{"formula": "Sc5Sn2As", "sg": "I4/mcm", "case": "Mössbauer signal from 119Sn nuclei", "xc": "r²SCAN", "Sn IS vs. CaSnO3 or SnO2 [mm/s]": 1.81, "Mössbauer quadrupole splitting of tin [mm/s]": -1.01, "V_zz at the Sn nucleus [×10²¹ V/m²]": 11.0, "(V_xx − V_yy)/V_zz at the Sn site": 0.81}
{"formula": "RhIr2", "sg": "P-3m1", "xc": "r²SCAN", "average volume per atom [Å³ per atom]": 14.0}
{"formula": "C17H19ClN2S", "sg": "Pc", "xc": "r2SCAN+rVV10", "average electron effective mass [m_0]": 4.70}
{"formula": "Ba2Sc3Sn4", "sg": "P21/c", "xc": "r²SCAN", "Sn 5p orbital occupancy per atom": 3.5, "band center ε_5p − E_F of occupied Sn states [eV]": -1.92}
{"formula": "NdSmO2(O2)", "sg": "Cm", "xc": "r²SCAN", "effective mass of electrons at an angle of 19° to the crystallographic a axis [m_0]": 0.74, "electron effective mass along the b axis [m_0]": 0.78, "electron effective mass m_e* at 19° from the (001) normal [m_0]": 2.4}
{"formula": "Bi2VSe4", "sg": "C2/m", "xc": "r2SCAN+rVV10", "average volume per atom [Å³ per atom]": 26.0}
{"formula": "C8H4CuN2O4", "sg": "Pnma", "xc": "r2SCAN+rVV10", "Pugh's ductility index (B/G)": 3.33, "compressional wave velocity [km s⁻¹]": 4.56, "transverse sound velocity [km s⁻¹]": 2.11, "Debye-averaged speed of sound [km s⁻¹]": 2.38, "Θ_D [K]": 331, "glass limit of κ_lat [W/m-K]": 1.1}
{"formula": "SrBi2Sb", "sg": "P4/mmm", "xc": "r2SCAN+rVV10", "real part of the dielectric constant at a wavelength of 633 nm": -22, "imaginary relative permittivity (2nk) at 633 nm": 17}
{"formula": "Na3Sc2MoO6", "sg": "C2/m", "xc": "HSE06", "theoretical E_g [eV]": 3.09}
{"formula": "CaSiP2", "sg": "I-42d", "xc": "r2SCAN shifted to the HSE06 gap", "theoretical E_onset − E_g [eV]": 0.76, "direct absorption onset at α = 10 μm⁻¹ [eV]": 3.08, "direct contribution to the absorption coefficient at 589 nm [per μm]": 0.00, "ideal solar cell efficiency for a 0.5 μm thick absorber with direct absorption only [%]": 5.7}
{"formula": "La4Ni2Ru", "sg": "I-42d", "xc": "r²SCAN", "Ru 4d orbital occupancy per atom": 7.4, "band center ε_4d − E_F of occupied Ru states [eV]": -1.95}
{"formula": "Y2Cu3Ga6", "sg": "P-62m", "xc": "r²SCAN", "DOS at the Fermi level [per eV per atom]": 0.50}